First-principles data

crystal & space group & case & method & remark & result \\
\hline
Σ3 (111)[1$\bar{1}$0] symmetric tilt CSL boundary in CsCl-type IrAl with Al substituted by Mn & - & 0.62 nm² per solute atom & RPBE & not checked against measurements & E$_{seg}$,min (from a substitutional site in bulk IrAl, negative if bound) -0.03 eV \\
SiMe3(NEt2) adsorbed on Si(100)-(2×1), with one H on each dimer atom & - & coverage 0.85 per nm², intact & r2SCAN+rVV10 & - & q$_{ads}$ (Bader, net) -0.01 e; adsorbate-induced shift of the vacuum level -0.15 eV \\
gas-phase reaction Ge(NMe2)2(OiPr)2 → Ge(NMe2)2(OiPr) + OiPr & - & - & r2SCAN-D4//PBE0-D3(BJ) & not checked against measurements & DH_298 (bond dissociation enthalpy) 350.4 kJ/mol \\
In-Ta co-doped m-HfO$_{2}$ (P21/c), 6.25 cat% In and 6.25 cat% Ta & - & fully relaxed, single Hf$_{28}$In$_{2}$Ta$_{2}$O$_{64}$ SQS & HSE06 on r2SCAN+rVV10 geometries & not checked against measurements & calculated energy band gap (counting any defect levels) 5.24 eV \\
the gas-phase dissociation BCl(OH)2⁺ → BCl(OH)⁺ + OH & - & - & ωB97M-V//ωB97X-D3(BJ) & not checked against measurements & 0 K dissociation energy 1.88 eV \\
hydroxylated wz-ZnO(0001) slab with a bridging OH surface density of 5.6 nm⁻² & - & reaction O-H* + Hf(NMe2)4 → O-Hf(NMe2)3* + HNMe2 (Hf(NMe2)4 = tetrakis(dimethylamido)hafnium), in-plane cell area 1.08 nm² & optB88-vdW//r2SCAN+rVV10 & r2SCAN+rVV10 missed its lab check on barriers; crowded by its periodic images; the polar slab has an unscreened field & transition-state level, with the zero of energy at the separated reactants -2.89 eV \\
the gas-phase reaction Ru(MeCp)(dmpd) → Ru(dmpd) + MeCp & - & dmpd: 2,4-dimethylpentadienyl & ωB97M(2)//PBE0-D3(BJ) & not checked against measurements; far from the other functionals & DH_298 (bond dissociation enthalpy) 573.4 kJ/mol \\
Mn substituting for Ru at the Σ3 (111)[1-10] symmetric tilt grain boundary in CsCl-type RuAl & - & 1.62 solute atoms per nm² & DFT-PBEsol & not checked against measurements & E$_{seg}$ (best site, relative to the matching site in bulk RuAl, negative if bound) -0.32 eV \\
CH$_{2}$CH$_{2}$CH$_{2}$CHCH$_{2}$CH$_{2}$CHCH ring adsorbed on Ru(0001) & - & - & rev-vdW-DF2 & - & shortest C–Ru bond length between adsorbate and surface 2.18 angstrom; shortest H–Ru bond length between adsorbate and surface 1.81 angstrom; longest carbon-hydrogen bond length in the adsorbate 1.20 angstrom; longest intra-adsorbate C-C bond length 1.54 angstrom \\
first intermediate in the aqueous cleavage of the Si-O bond of Si(OPO(OH)2)(OSiH3)2-OSiH3 (a cluster model of SiO2) by H3PO4 & - & 3 further explicit waters, etchant at 1 mol/L, associative path; at this point: adduct & B3LYP-D4/C-PCM & - & Si–O_LG distance (LG: leaving group) 1.662 angstrom \\
breakup of the adsorbed nickel complex Ni(cyclo[CCHCHCHCH])(NO) into surface-bound Ni(NO) and cyclo[CCHCHCHCH] fragments on NiAl(110) terminated by aluminum and nickel & - & - & optB88-vdW//rev-vdW-DF2 & this method puts whole depositions too far uphill & reaction energy for separately adsorbed reactants and products 0.92 eV \\
bare Mo(110) & - & ordered monolayer of the phosphonic acid C11H25O3P (R-PO(OH)2 → RPO3H* + ½ H2, R = undecyl), 4.77 molecules per nm², 1 per cell & rev-vdW-DF2 & this kind of calculation missed its lab check; such tilts were far too large & chain tilt with respect to the substrate normal 33 deg \\
beta-Ga$_{2}$O$_{3}$ & C2/m & Ge-for-Ga substitution, charge +1, on the Ga site with 4 O at 1.84 to 1.87 Å, atom: Ga with 4 O at 1.83 to 1.88 Å, 3.1 Å from the defect & DFT-r2SCAN & - & net Bader charge on Ga in the ground state 1.92 e; Ga Bader charge variation ΔQ with respect to the perfect lattice 0.01 e \\
Ge_Ga defect in a free-standing GaS monolayer & - & - & r2SCAN+rVV10 & not checked against measurements & formation energy when neutral (from diamond-structure Ge and solid Ga) 2.20 eV \\
the gas-phase reaction CdMe2 + HF → CdMeF + CH4 & - & - & ωB97M(2)//PBE0-D3(BJ) & not checked against measurements & enthalpy change of the reaction at 298 K -84.9 kJ/mol \\
gas-phase electron–SbHF$_{2}$ collision process yielding the SbF$_{2}$⁺ fragment ion, a neutral H atom and 2 free electrons & - & - & PBE0-D3(BJ)//ωB97X-D3(BJ) & not checked against measurements & thermochemical reaction threshold ΔE(0 K) 11.30 eV \\
hydroxylated monoclinic ZrO2(-111), with 4.5 bridging OH per nm² & - & reaction HfCp2Me2 → Hf(C5H5)2Me* + Me* (HfCp2Me2 = bis(cyclopentadienyl)dimethylhafnium), 1.33 nm² cell & r2SCAN+rVV10 & - & Bader charge of the reacting Zr atom at the transition state 2.65 e; Bader charge of the reacting O atom at the transition state -1.29 e; Bader charge of the reacting Hf atom at the transition state 2.22 e; Bader charge of the reacting C atom at the transition state -0.56 e \\
HfO$_{2}$:Ti (Pca2₁, Ti on 6.25% of cation sites) & - & Hf$_{30}$Ti$_{2}$O$_{64}$ SQS supercell, one configuration, matched to the polar phase's (001) plane at +3% biaxial strain, own lowest-energy orientation & r2SCAN+rVV10 & - & ECN of Ti 5.5; average bond length l$_{av}$ of Ti 1.980 angstrom; ECN of Hf 6.4; average bond length l$_{av}$ of Hf 2.131 angstrom; ECN of O 3.2; average bond length l$_{av}$ of O 2.120 angstrom \\
the product complex of the gas-phase ligand exchange Rh(C2H4)2(acac) + Al(CH3)3 → Rh(C2H4)2(CH3) + Al(acac)(CH3)2 & - & singlet; acac: acetylacetonate & ωB97X-D3(BJ) & - & Al–O separation for the bond created by the reaction 1.85 angstrom; bond order (Mayer) of the Al–O bond formed on going from reactants to products 1.29 \\
Ar/1H-MoSe$_{2}$ (one Ar atom, pristine free-standing monolayer) & - & - & HSE06-D3(BJ) on r2SCAN+rVV10 geometries & r2SCAN+rVV10 missed its lab check on the few such cases measured & physisorption energy (negative if bound) -0.133 eV \\
amorphous InGaZnO4 & - & In atom (neighbours O at 2.07, 2.09, 2.18, 2.23 and 2.59 Å; H at 1.83 Å; nearest metal Ga at 3.11 Å; 1.83 Å from the defect) at interstitial H (charge -1; as H on metal; nearest metals In at 1.8 Å, Zn at 2.0 Å, In at 2.2 Å, In at 2.7 Å and Zn at 2.8 Å) & HSE06 on r2SCAN geometries & such values missed their lab check, which had only other elements; a learned potential made the glass; usually not the lowest form at this charge; the sign means little, as η is near 1 & C_Q (e²qQ/h) of ¹¹⁵In 297 MHz; EFG tensor asymmetry 0.90 \\
the gas-phase ion-pair formation e⁻ + TiF(OH)2 → TiF(OH)⁺ + OH⁻ + e⁻ & - & - & r2SCAN-D4//ωB97X-D3(BJ) & not checked against measurements & thermochemical reaction threshold ΔE(0 K) 10.84 eV \\
freestanding anatase-phase (I41/amd) TiO$_{2}$ nanosheet with (112) faces and 6 cation layers & - & HCl adsorbed on both faces, 1 per 29 Å² on each & r2SCAN on r2SCAN+rVV10 geometries & not checked against measurements; sensitive to the arrangement of H & unsigned vacuum potential jump ΔV$_{vac}$ between opposite faces 0.01 eV \\
organosilicate glass (SiCOH) with one methyl group to each Si (modelled as Si22C22O33H66) & - & one Xe atom, at one cell's bottleneck, centred 1.88 Å from the nearest atom of the undisturbed glass, closest contact Xe to H 2.90 Å & rev-vdW-DF2 on r2SCAN+rVV10 geometries & not checked against measurements; the glass is a bond-switching model; what the saddle joins is unconfirmed; the barrier is only a lower bound for its path; one of the path's saddles is unconfirmed, so the barrier may be too low & bottleneck energy of the easiest permeation path through the glass, relative to the permeant in vacuum 0.52 eV; diffusion activation energy E$_{D}$ (maximum along the most favourable pathway through the glass, measured from the most stable site) 0.61 eV \\